Simulation summary

[ωB97M-V//ωB97X-D3(BJ)] gaseous RuF(CO)2, name: dicarbonylfluororuthenium: Ru 4d character of the excess-electron orbital in the relaxed anion = 74 %, Ru 5s character of the excess-electron orbital in the relaxed anion = 21 %, excess-electron orbital RMS radius (optimised anion) = 1.4 Å